Within r2SCAN ΔSCF, an O atom (neighbours Ga at 1.89 Å (which has 4 O), Zn at 2.06 Å (4 O), Zn at 2.08 Å (3 O), In at 2.17 Å (5 O); 2.83 Å from the defect) at interstitial H (charge -1; as H on metal; nearest metals Zn at 1.6 Å, Zn at 1.7 Å, Zn at 3.0 Å, Ga at 3.1 Å and Zn at 3.2 Å) in amorphous-phase InGaZnO4 (remark: not checked against measurements; a learned potential made the glass; usually not the lowest form at this charge; without the cell's charged background, about 0.2 eV higher per unit of positive charge) is found to have a XPS chemical shift ΔEb of the O 1s level relative to its mean in the defect-free film of 0.29 eV.